Simulation summary

crystal; space group; system; theory; remark; result; expt.
TiNiSi4; R-3m; (11-20) surface, 3.6 Å film; DFT (PBEsol); -; work function 4.35 eV; -
Al5Au2Cu3; C2/m; -; DFT (PBE); -; "lattice constant a 12.48 Å; lattice constant b 4.179 Å; lattice constant c 7.351 Å; density 7.678 g/cm³; mean distance to the nearest neighbour 2.510 Å; β of the conventional cell 125.8 °"; -
CdMg3; -; (111) thin film, ≈8 Å thick, Cd → Hg substitution at the outermost Cd sites; DFT-LDA; doubtful; distance from a replaced site to the nearest atom of the rest of the film 2.991 Å; -
In2Te4Zn; I-42m; -; PBE+D3(BJ); -; calculated band gap 0.65 eV; In2Te4Zn (phase not stated): band gap = 1.35 eV (300 K, indirect, unpolarized, reflection)
HfZr2TiO8; I-42m; V substituting for Ti, 1 in 4; DFT (PBE); -; "net spin moment of the cell 1 μB; largest spin moment on one atom 0.723 μB"; -
Al3GaO6; R3; Cd substituting for Al (site 3 of 3), 1 in 12; DFT (PBEsol); -; "lattice constant a 4.888 Å; lattice constant c 13.22 Å; mean distance from the doped site to its 6 nearest neighbours 2.185 Å; change in volume per atom 3.083 %"; -
KLa2Mg4O8Rb; I4/mmm; -; DFT (PBE); doubtful; hole mass (harmonic mean over directions) 1.033 m_e; -
NiSi; Pmmn; (010) slab, 6.5 Å thick layer; DFT (PBEsol); -; surface energy 1.92 J/m²; -